First-principles data

hexagonal TiMoC2 (P63/mmc, No. 194), (10-10) slab by r²SCAN → surface energy per unit area 2.83 J m⁻²
tetragonal BaNiC2 (P41, No. 76), temperature: 600, bands: hse06, carriers: electrons, doping: 19 by strained cells' levels (r2SCAN, without spin-orbit coupling) → deformation potential Ξ of the conduction band 0.9 eV
monoclinic Li3CuS8 (P21/c, No. 14), wavelength: 633, thickness: 10 by r²SCAN → polarization-dependent reflectance difference (633 nm) 38 points, mean absorption cross section per unit volume of a small sphere in water at wavelengths from 400 to 700 nm 14.3 μm² per μm³, mean absorption cross section per unit volume of a small sphere in water at wavelengths from 700 to 1350 nm 27.5 μm² per μm³, imaginary part of the interband dielectric function averaged over 800–2500 nm 12.8
orthorhombic K3TlZn2Si2Te8 (P222, No. 16), (010) slab by r²SCAN → surface energy per unit area 0.21 J m⁻²
orthorhombic Cu3TaTe4 (Fmm2, No. 42) by derived from AMSET without the carriers' screening of phonons (r2SCAN's bands fitted to HSE06's, with spin-orbit coupling), and from the phonons' Boltzmann equation (r2SCAN) → n-type zT_max at 600 K with κ_lat extrapolated from 300 K 1.01
cubic Hg6GeTe4S4 (F-43m, No. 216) by r2SCAN+rVV10 → net magnetic moment μ 0.00 μ_B/atom
HgIn2GeP4 (I-42m) by HSE06 → net magnetic moment μ 0.00 μ_B/atom
cubic V5Mn7Fe4 (P-43m, No. 215), (111) slab by r²SCAN → surface energy per unit area 2.16 J m⁻²
monoclinic InSe (Cc, No. 9) by HSE06 → calculated min. direct gap 1.29 eV; vs experimental value: InSe (rhombohedral, R3m): smallest direct gap = 1.35 eV
2H-LiNbS2 (P63/mmc), wavelength: 248 by HSE06 with independent particles → HSE06 absorption coefficient at 248 nm 33.35 per μm, electronic dielectric constant ε∞ (HSE06, IPA) 10.58
monoclinic Ga2Al2Hf3Sn2O16 (C2/m, No. 12) by PBEsol → G 78 GPa, Young's modulus 204 GPa
Ta2Ru4CuGe (P4/mmm) by r²SCAN → theoretical density 13.05 g/cm³, energy relative to the most stable decomposition products -12 meV atom⁻¹, atomization energy per atom 6.49 eV per atom, density of states at the Fermi level 0.53 per eV per atom